Q: What does PET-MAD-S 1.6 (machine-learned potential) give for tetragonal Fr4OCl2 in I4/mmm?
A: The elastic stiffness coefficient c44 is 5.85 GPa, the ν_H is 0.338, the polycrystalline longitudinal elastic wave velocity v_l is 2.280 km s⁻¹, the speed of sound (shear waves, polycrystal) is 1.127 km s⁻¹ and the Debye characteristic temperature from elastic data is 108.4 K.

Q: What does DFT (PBEsol) give for cubic RuCaBa2O6 in Fm-3m (remark: not the ground state)?
A: The elastic stiffness coefficient c44 is 47.10 GPa, the max. atomic spin moment m_s is 0.991 Bohr magnetons, the ν_H is 0.288, the polycrystalline longitudinal elastic wave velocity v_l is 5.813 km s⁻¹, the speed of sound (shear waves, polycrystal) is 3.172 km s⁻¹ and the Debye characteristic temperature from elastic data is 435.0 K.

Q: What does DFT (PBEsol) give for cubic InFe7C2 in Fm-3m?
A: The elastic stiffness coefficient c44 is 43.90 GPa, the frequency of the highest optical mode at Γ in the computed cell is 717.8 cm^-1, the max. atomic spin moment m_s is 3.131 Bohr magnetons, the ν_H is 0.373, the polycrystalline longitudinal elastic wave velocity v_l is 6.374 km s⁻¹ and the speed of sound (shear waves, polycrystal) is 2.869 km s⁻¹.

Q: What does PET-OMat-S (machine-learned potential) give for TiNi2Al5 in I4/mmm?
A: The elastic stiffness coefficient c44 is 94.86 GPa, the ν_H is 0.224, the polycrystalline longitudinal elastic wave velocity v_l is 7.263 km s⁻¹, the speed of sound (shear waves, polycrystal) is 4.334 km s⁻¹ and the Debye characteristic temperature from elastic data is 593.6 K.

Task: estimate the PET-OMat-S (machine-learned potential) result for tetragonal GaZnAu2La in I-4m2 (remark: doubtful: it relaxed to a cell whose proportions differ from the given one's by over 8%).
Answer: elastic stiffness coefficient c44 25.91 GPa, ν_H 0.415, polycrystalline longitudinal elastic wave velocity v_l 3.164 km s⁻¹, speed of sound (shear waves, polycrystal) 1.206 km s⁻¹ and Debye characteristic temperature from elastic data 146.4 K

Task: estimate the DFT (r2SCAN) result for chalcopyrite TlAgS2.
Answer: elastic stiffness coefficient c44 19.21 GPa, ν_H 0.388, polycrystalline longitudinal elastic wave velocity v_l 3.426 km s⁻¹, speed of sound (shear waves, polycrystal) 1.465 km s⁻¹ and Debye characteristic temperature from elastic data 167.1 K

Q: What does PET-MAD-S 1.6 (machine-learned potential) give for orthorhombic Zn3Se2Te in F222?
A: The elastic stiffness coefficient c44 is 37.73 GPa, the ν_H is 0.281, the polycrystalline longitudinal elastic wave velocity v_l is 4.137 km s⁻¹, the speed of sound (shear waves, polycrystal) is 2.284 km s⁻¹ and the Debye characteristic temperature from elastic data is 260.6 K.

Task: estimate the MACE-MPA-0 (machine-learned potential) result for Sc2TiB6 in P6/mmm.
Answer: elastic stiffness coefficient c44 171.5 GPa, ν_H 0.143, polycrystalline longitudinal elastic wave velocity v_l 10.80 km s⁻¹, speed of sound (shear waves, polycrystal) 6.971 km s⁻¹ and Debye characteristic temperature from elastic data 1073 K